First-principles data

According to hybrid DFT (HSE06), SrLuInTe3 (space group C2/m, No. 12) has an atomic volume of 34.3 Å^3/atom.